Calculated properties

compound, space group, system, theory, remark, work function [eV]
Cr2 Pd1 Te6, P-31m, "two-dimensional crystal, 1 layer", MS-B86bl, -, 5.01
Ir1 Ni1 O4, -, "(010)-oriented film, about 12 Å thick ({110} on the underlying tetragonal axes), with C for the outermost O", DFT (PBEsol), -, 5.48
(001)-oriented Cu1 Zr8 surface, I4/mmm, 8.4 Å film, DFT-LDA, -, 3.20
(001)-oriented Ge1 Sc2 surface, P4/nmm, 7.4 Å film, DFT (PBEsol), -, 3.27
(010)-oriented Au1 Pd5 surface, C2/m, 12.4 Å film, DFT (PBEsol), -, 4.90
Zr2VSe6, R-3, "sheet, 1 layer", BEEF-vdW, -, 5.85
(11-20)-oriented Au1 In1 Zr1 surface, P6_3mc, 9.1 Å film, r²SCAN+SOC, -, 4.43
(110)-oriented Fe4 Hf3 Zr1 surface, P4/mmm, 11.0 Å film, DFT (PBEsol), -, 4.33
(001)-oriented Mg1 Pt1 Sc1 surface, Pnma, 16.5 Å film, DFT (r2SCAN), -, 3.37
(110)-oriented La3 Pd1 Zn1 surface, C2/m, 10.4 Å film, DFT (r2SCAN), -, 2.82
(101)-oriented Ni2 Y3 Zn1 surface, P4/mmm, 12.9 Å film, hybrid DFT (HSE06), -, 3.42
(110)-oriented Sn1 Ta1 Ti2 surface, P4/mmm, 9.6 Å film, WC, -, 4.50
(110)-oriented Pd3 V2 surface, I4/mmm, 5.7 Å film, r²SCAN+D3(BJ)-ATM, -, 4.57
(0001)-oriented Sn1 Te2 surface, P-3m1, 17.1 Å film, DFT (PBEsol), -, 4.95
PrAgSb2, P4/nmm, "(101) surface, 4.0 Å film", DFT (PBEsol), -, 4.40
(11-20)-oriented C1 Cr1 N1 Zr1 surface, R3m, 9.4 Å film, DFT (PBEsol), not the ground state; doubtful, 3.21
Y2ZnIn, Fm-3m, "(110) surface, 5.1 Å film", DFT (r2SCAN), -, 3.51
(001)-oriented La4 Sc1 Y4 surface, I4/mmm, 10.1 Å film, DFT (PBEsol), -, 2.87
(010)-oriented I2 Pd1 Se1 surface, P-1, 12.8 Å film, SCAN+rVV10, -, 5.69
(010)-oriented Mg1 Pt2 Sn3 Sr2 surface, Cm, 8.8 Å film, DFT (PBEsol), -, 3.70
(100)-oriented Ag1 As2 Pd1 Sr1 surface, P4/nmm, 4.4 Å film, MS-B86bl, -, 3.62
Sc4Ge2O, I4/mmm, "(100) surface, 4.1 Å film", DFT-LDA, -, 3.02
Co3 Fe1 Sc2, -, "(10-10)-oriented film, about 8 Å thick (on the ordered crystal's own axes), with Nb for the outermost Sc", DFT (r2SCAN), doubtful, 4.34
(010)-oriented Nb1 Pt1 Si1 surface, Pnma, 5.7 Å film, HISS, -, 4.63
(010)-oriented Co1 Ge1 Sc2 Si1 surface, C2/m, 5.9 Å film, DFT-LDA, -, 4.10
LaRhPdSbAs, P4/nmm, "(100) surface, 4.5 Å film", TASK, -, 3.48
(001)-oriented Ca1 Ga2 Pt1 surface, Cmcm, 13.8 Å film, BEEF-vdW, -, 4.24
(100)-oriented Cu1 Pt1 Sc1 surface, I4mm, 5.0 Å film, DFT (r2SCAN), -, 3.79
(001)-oriented Pt1 Sn2 surface, P2_1/c, 12.0 Å film, hybrid DFT (HSE06), -, 4.36
(11-20)-oriented F6 Ra1 Rh1 surface, R-3m, 11.4 Å film, DFT (PBEsol), -, 6.89
Zr4C2SbS, P-6m2, "(11-20) surface, 8.5 Å film", DFT (r2SCAN), -, 3.60
Co3Si2, P-3m1, "(10-10) surface, 9.7 Å film", DFT (PBEsol), -, 4.68